Simulation summary

ZnMnSn$_2$O$_6$ (R3) | r²SCAN+SOC | magnetocrystalline anisotropy K 0.027 MJ/m³ | MAE 0.020 meV per magnetic atom
TiNbAuZn (Pmmm) | r2SCAN meta-GGA | volume-specific absorption cross-section σ$_{abs}$/V of a small sphere in H₂O (400–700 nm) 16 μm²/μm³ | volume-specific absorption cross-section σ$_{abs}$/V of a small sphere in H₂O (700–1350 nm) 5.7 μm²/μm³
CaSc3Pd4 (P4/mmm) | r2SCAN meta-GGA | shear modulus of elasticity 36.1 GPa | Young's modulus E 96.1 GPa | Poisson's ratio 0.33 | ρ 6.62 g/cm3 | bulk modulus under hydrostatic loading 95.0 GPa | universal elastic anisotropy (A$_U$) 0.10
TlHBr (Immm) | r²SCAN+rVV10 shifted to the HSE06 gap | E$_{onset}$ (direct absorption, α = 1/μm) 3.52 eV | theoretical optical absorption onset relative to E$_g$ 0.37 eV | E$_{onset}$ (direct absorption, α = 10/μm) 3.99 eV | α at 589 nm (direct transitions only) 0.00 per μm | η$_{max}$ of an ideal 0.5 μm thick solar cell (direct transitions only) 1.2 %
Na$_2$MgO$_2$ (P2$_1$/c) | HSE06 hybrid DFT | theoretical energy gap 3.91 eV
Pt$_6$B (Fddd) | r2SCAN meta-GGA | ε$_1$ at 633 nm -13 | ε$_2$ at 633 nm 18
KNa$_2$PuBr$_6$ (R3) | r²SCAN+U | energy above the convex hull 22 meV/atom | ρ 3.94 g/cm3
Pd8Bi2S (Immm) | r2SCAN meta-GGA | L* value 79 | redness (a*) 1 | color parameter b* 8 | CIE 1976 a,b chroma 9
Co$_4$Si (I4/m) | r2SCAN meta-GGA | ε$_2$^inter(0.5 eV) 79 | ε$_2$^inter(0.75 eV) 36 | ε$_2$^inter(1 eV) 29 | ε$_2$^inter(1.25 eV) 27 | ε$_2$^inter(1.5 eV) 23 | ε$_2$^inter(2 eV) 18
BaBi$_4$O$_6$Cl$_2$ (I4/mmm) | r²SCAN+rVV10 | K$_0$ 54 GPa
Rb$_3$HSe$_2$O$_8$ (C2/c) | r²SCAN shifted to the HSE06 gap | refractive index extrapolated to infinite wavelength 1.60 | electronic part of the relative permittivity (ε$_{el}$) 2.57 | refractive index at 589 nm 1.62 | Δn (long-wavelength limit) 0.047 | optical anisotropy Δn (589 nm) 0.049 | constringence 60
β-LiVO(AsO$_4$) | r²SCAN+U | energy above the convex hull 0.0 meV/atom | ρ 3.89 g/cm3
C3H4AgN3 (Pna21) | r²SCAN+SOC | valence-band spin splitting 0.00 meV | conduction band spin-splitting energy 0.00 meV
Pd$_5$AlSi (P4/mmm) | r2SCAN meta-GGA | Pd 4d orbital occupancy per atom 9.3 | barycentre of the filled part of the Pd 4d band referenced to the Fermi energy -2.98 eV | Al 3p orbital occupancy per atom 1.9 | barycentre of the filled part of the Al 3p band referenced to the Fermi energy -3.71 eV | Si 3p orbital occupancy per atom 2.7 | barycentre of the filled part of the Si 3p band referenced to the Fermi energy -4.05 eV
NdMg$_5$Ni (Cmcm) | r2SCAN meta-GGA | NN Mg–Ni separation 2.65 Å | NN Nd–Ni separation 2.79 Å | shortest Mg–Mg distance 2.97 Å
CoPt$_2$S$_4$ (Imma) | r2SCAN meta-GGA | average Bader charge of Co 0.77 e | average Bader charge of Pt 0.33 e | average Bader charge of S -0.36 e
La$_6$Ga$_2$ON (Fm$\bar{3}$m) | r²SCAN+rVV10 | mean Bader basin volume V$_{Bader}$ of La 25.1 Å³ | mean Bader basin volume V$_{Bader}$ of Ga 37.9 Å³ | mean Bader basin volume V$_{Bader}$ of O 12.2 Å³ | mean Bader basin volume V$_{Bader}$ of N 13.6 Å³
Nb$_6$MoNi (I4/mmm) | r2SCAN meta-GGA | worst-axis resistivity scaling figure of merit ρ$_0$ × λ 16.0 ×10⁻¹⁶ Ω m²
SrGa$_2$Sn$_4$ (Cmmm) | r2SCAN meta-GGA | ε$_2$^inter(3 eV) 14 | ε$_2$^inter(5 eV) 4.9
SnV$_2$Cl$_6$ (C2/m) | r²SCAN+U+rVV10 | in-plane electron effective mass 1.8 m_0 | DOS effective mass m$_d$* of the conduction band 6.3 m_0 | effective density of states in the conduction band at room temperature 4e+20 cm^-3 | E(next same-spin CB) − E(lowest CB) 0.66 eV | hole effective mass m$_p$* 5.9 m_0 | intralayer hole effective mass 4.7 m_0
Y$_2$Ir$_2$Ga (Immm) | r2SCAN meta-GGA (remark: metallic, and in good metals electrons carry most of the heat) | B/G 3.09 | longitudinal wave speed c$_L$ 4.27 km/s | transverse wave speed c$_T$ 2.03 km/s | mean acoustic wave velocity 2.28 km/s | Debye temperature 250 K | minimum lattice thermal conductivity 0.63 W/m-K
Na$_2$LuF$_6$ (P1) | HSE06 hybrid DFT | theoretical direct gap E$_g$^dir 2.46 eV
Mg5PdAl (P4/mmm) | r2SCAN meta-GGA (remark: metallic, and in good metals electrons carry most of the heat) | electronic contribution to the thermal conductivity at room temperature (Wiedemann–Franz law) 100 W/m-K | B/G 1.68 | longitudinal wave speed c$_L$ 5.78 km/s | transverse wave speed c$_T$ 3.33 km/s | mean acoustic wave velocity 3.70 km/s | Debye temperature 404 K | minimum lattice thermal conductivity 0.93 W/m-K
VP$_2$O$_7$ (P2$_1$) | r²SCAN+U | elastic stiffness C11 185 GPa | elastic stiffness C12 50.0 GPa | elastic stiffness C13 48.9 GPa | elastic stiffness C22 111 GPa | elastic stiffness C23 73.9 GPa | elastic stiffness C33 110 GPa
Ag$_3$Cr$_2$O$_8$ (Cmce) | HSE06 hybrid DFT | theoretical energy gap 0.00 eV
HfZr$_2$NiRh$_2$Al$_3$ (Amm2) | r2SCAN meta-GGA | magnitude of the Zr quadrupole coupling constant 19.9 MHz | highest nuclear quadrupole resonance frequency of zirconium 5.71 MHz | principal EFG component V$_{zz}$ at the Ni site 2.74 ×10²¹ V/m² | electric field gradient asymmetry η at the nickel nucleus 0.20 | magnitude of the Ni quadrupole coupling constant 10.7 MHz | highest nuclear quadrupole resonance frequency of nickel 5.40 MHz
MgAg$_5$Ga (P4/mmm) | r2SCAN meta-GGA | principal EFG component V$_{zz}$ at the Mg site 0.29 ×10²¹ V/m² | electric field gradient asymmetry η at the magnesium nucleus 0.00 | magnitude of the Mg quadrupole coupling constant 1.38 MHz | highest nuclear quadrupole resonance frequency of magnesium 0.414 MHz | principal EFG component V$_{zz}$ at the Ga site 2.41 ×10²¹ V/m² | electric field gradient asymmetry η at the gallium nucleus 0.00
Ba$_6$RhIn$_2$ (P2$_1$/c) | r2SCAN meta-GGA | In 5p orbital occupancy per atom 3.2 | barycentre of the filled part of the In 5p band referenced to the Fermi energy -0.71 eV
Ca2PtGa2 (C2/m) | r2SCAN meta-GGA | NN Pt–Ga separation 2.53 Å | NN Ca–Pt separation 3.06 Å | NN Ca–Ga separation 3.10 Å
LaCoNi$_4$ (Cmmm) | r2SCAN meta-GGA | principal EFG component V$_{zz}$ at the La site 8.50 ×10²¹ V/m² | electric field gradient asymmetry η at the lanthanum nucleus 0.47 | magnitude of the La quadrupole coupling constant 42.3 MHz | highest nuclear quadrupole resonance frequency of lanthanum 8.87 MHz | principal EFG component V$_{zz}$ at the Co site -5.14 ×10²¹ V/m² | electric field gradient asymmetry η at the cobalt nucleus 0.35
Na$_2$SrPuBr$_8$ (P2/m) | HSE06 hybrid DFT | theoretical direct gap E$_g$^dir 1.37 eV
Sc$_3$NiAg (Fmmm) | r2SCAN meta-GGA | Sc 3d PDOS at E$_F$ (states/eV/Sc atom) 0.96 | Ni 3d PDOS at E$_F$ (states/eV/Ni atom) 0.34 | Ag 4d PDOS at E$_F$ (states/eV/Ag atom) 0.062